r²SCAN gives rhombohedral GaBSb2 in #160 a N(E) within ~0.2 eV of E_F of 0.037 states/eV per atom.
PBE gives orthorhombic Si3CGe2(100) in #44 (5.4 Å thick) a N(E) within ~0.2 eV of E_F of 0.391 states/eV per atom.